Simulation summary

Ta2Si in I4/mcm
functional: r2SCAN
E<sub>f</sub>: -0.61 eV per atom
observed: formation enthalpy -127 kJ/mol, or -0.438 eV/atom (298 K)

Ra<sub>2</sub>BaI<sub>3</sub>F<sub>3</sub> in P4/nmm, no. 129
functional: r2SCAN
magnetization M: 0.00 μ_B/atom

NaLiPd<sub>2</sub> in P-6m2, no. 187
functional: r2SCAN
r2SCAN resistivity of a square wire of width 8 nm at 300 K: 9.0 μΩ·cm

K<sub>2</sub>PdPt<sub>2</sub>Se<sub>4</sub> in Fmmm, no. 69
functional: r2SCAN+rVV10
E<sub>f</sub>: -0.75 eV per atom

Co2NiBe2B in Cmcm, element: Ni
functional: r2SCAN, harmonic
frequency of the lowest-lying optic mode at the Brillouin-zone centre (r²SCAN, imaginary taken as negative): 167 cm-1
r2SCAN frequency of the highest-lying Γ phonon before the LO-TO correction: 582 cm-1
lowest phonon frequency at cell-doubling wave vectors from r2SCAN (negative values denote imaginary modes): 118 cm-1
r2SCAN most negative phonon frequency (0 if no imaginary modes): 0 cm-1
maximum phonon energy ħω_max (r²SCAN): 584 cm-1
average phonon frequency ⟨ω⟩ calculated with r2SCAN: 366 cm-1

BaCaRh2H6 in Fm-3m
functional: PBEsol
crystal density: 6.12 g/cm3
total density of states (TDOS) at E<sub>F</sub>: 0.19 per eV per atom

sodium tetrachloroberyllate in Pc, no. 7
functional: r2SCAN
maximum thickness-extensional electromechanical coupling k_t²: 20.5 %
largest e<sub>33</sub> over all crystal orientations: 0.69 C/m2
maximum effective transverse piezoelectric coefficient e<sub>31</sub>,f: 0.75 C/m2
largest ratio of the squared effective piezoelectric coefficient e<sub>31</sub>,f to the absolute permittivity: 5.7 GPa
piezoelectric d coefficient for hydrostatic loading: 18.3 pC/N
largest squared coupling factor of the thickness-shear mode: 36.7 %

Ti<sub>4</sub>Cu<sub>2</sub>C<sub>2</sub>N in P-3m1, no. 164
functional: r2SCAN
E<sub>f</sub>: -0.86 eV per atom

Cs2HfO3 in Cmcm
functional: r2SCAN, of the electrons alone, at long wavelengths
refractive index anisotropy (Δn): 0.021
RI: 1.701

Cs<sub>2</sub>GeCl<sub>4</sub> in Fmm2, no. 42
functional: r2SCAN+rVV10
E<sub>f</sub>: -1.80 eV per atom

ZrTcSi in P-62m, no. 189
functional: isotropic Eliashberg theory in PBEsol
T<sub>c</sub> (isotropic Migdal–Eliashberg): 0.0 K

LaEu<sub>3</sub>Pd<sub>4</sub> in Im-3m, no. 229
functional: r2SCAN, Reuss's bound at 300 K
bulk modulus (Reuss bound) at 300 K calculated with r²SCAN: 61 GPa

Ho<sub>2</sub>ZnTiO<sub>6</sub> in P2<sub>1</sub>/c, no. 14
functional: PBEsol
total (electronic + ionic) dielectric constant: 48.7

Li2PdSn in F-43m
functional: r2SCAN
atomic volume: 16.0 Å³ per atom

Ba<sub>2</sub>SbTe<sub>2</sub>F<sub>3</sub> in Aem2, no. 39
functional: r2SCAN with spin-orbit coupling
valley splitting energy at the top of the valence band with the r2SCAN meta-GGA: 0.000 meV

Mg3Ir2H6 in P-3m1
functional: r2SCAN
magnetization M: 0.00 μ_B/atom

rocksalt lanthanum arsenide in Fm-3m, no. 225
functional: HSE06
calculated energy band gap: 0.00 eV

scandium carbodiimide in C2/m, no. 12
functional: HSE06
calculated energy band gap: 4.03 eV

Mg<sub>5</sub>ScAl<sub>7</sub>Si<sub>5</sub>N<sub>18</sub> in P1, no. 1
functional: r2SCAN
crystal density: 3.22 g/cm3
energy above the convex hull of competing phases: 28 meV per atom
cohesive energy of the solid: 5.58 eV per atom

Hg<sub>4</sub>SbF<sub>5</sub> in C2, no. 5
functional: r2SCAN+rVV10 with independent particles and HSE06's gap
IPA optical dielectric constant: 7.89
polarization anisotropy of the absorption onset: 1.32 eV
maximum theoretical power conversion efficiency (PCE) of a solar absorber layer 500 nm thick: 31.6 %
abs. coeff. (589 nm): 21.26 per μm

Sr<sub>3</sub>SnS<sub>4</sub> in Fmm2, no. 42
functional: r2SCAN, averaged at 300 K
⟨m<sub>h</sub>*⟩: 0.33 m_e

Li<sub>2</sub>TbTl in Fm-3m, no. 225
functional: PBEsol
remark: 4f moments left out
magnetization M: 0.00 μ_B/atom

Hg<sub>2</sub>CdSe<sub>2</sub>I<sub>2</sub> in P-4m2, no. 115
functional: r2SCAN+rVV10
m<sub>e</sub>*: 0.13 m_e

RbBa<sub>2</sub>Si<sub>2</sub>Cl in Cmmm, no. 65
functional: PBEsol
magnetization M: 0.00 μ_B/atom